Calculated properties

| Crystal | Case | Method | Remark | Cl 2p3/2 binding energy (referenced to the Fermi level, calibrated to one measured line) [eV] |
|---|---|---|---|---|
| clean NiSi(010) (Pnma setting, b the shortest axis) | Cl atom (bonded to Si of the surface; one of 2 alike) of reacted Cl2 (split into 2 × Cl (on Si)), adsorbed at an areal density of 0.89/nm² | PBEsol ΔSCF on r²SCAN+rVV10 geometries | its lab check passed, but had no case like this; the thin slab distorts; the surface is metastable, as it has a lower form; other products may be lower | 198.63 |